First-principles data

- AuCu16Y7O32 (P1): HSE06 density 6.34 g/cm³, energy above competing phases 68 meV/atom
- dicobalt germanide (Co2Ge) (Pnma), (013) facet: r²SCAN work function 4.67 eV
- AlGa2Pt4Ge (Pmn21): OFR2 magnetic moment 0.00 μB/atom
- MgBi2O4 (P42/mbc): r2SCAN+rVV10 density 7.60 g/cm³, energy above competing phases 23 meV/atom, cohesive energy 4.42 eV/atom
- BaRa2K2O4 (Cm): r²SCAN magnetic moment 0.00 μB/atom
- Bi2NiTeO14Se2 (P-31c): HSE06 calculated band gap with spin-orbit coupling 1.71 eV
- Pt2Ti4C3 (R-3m): r²SCAN volume 12.1 Å³/atom
- TlAg6Sc5Se12O48 (C2/m): r²SCAN formation energy -1.20 eV/atom